Simulation summary

r²SCAN+U gives LaNi2NO5 in P1 an atomic volume of 13 Å³ per atom.
r2SCAN meta-GGA predicts that Ca2PtGeP4 in P1 has a calculated density of 4.62 g/cc, a formation energy with respect to competing phases of 72 meV atom⁻¹, an E_coh per atom of 4.29 eV/atom and a DOS at the Fermi level of 0.02 per eV per atom.
r2SCAN meta-GGA gives CaScGaH2 in I4mm a modulus of rigidity (G) of 47 GPa and an E-modulus of 113 GPa.
G0W0@HSE06 predicts that CuCdO2 in P2_1/m has a spin-conserving E_g^dir (G0W0/HSE06) of 2.88 eV, a CBM exchange splitting (G0W0, HSE06 starting point) of 0.00 eV, a G₀W₀(HSE06) fundamental gap of 2.29 eV and a splitting between majority- and minority-spin valence band edges in HSE06-based G0W0 of 0.00 eV.
r2SCAN meta-GGA gives Sc4Si3 in P-31m an atomic volume of 19 Å³ per atom.
r2SCAN meta-GGA gives MgBe8P6 in P21/m a calculated density of 2.29 g/cc, a formation energy with respect to competing phases of 10 meV atom⁻¹ and an E_coh per atom of 3.90 eV/atom.
r²SCAN+U predicts that Mg2MoO4 in P4122 has a ΔH_f of -2.6 eV/atom.
DFT (PBEsol) predicts that Ti3Mo2Mn4Al3C6 in Cmcm has a ΔH_f of -0.5 eV/atom.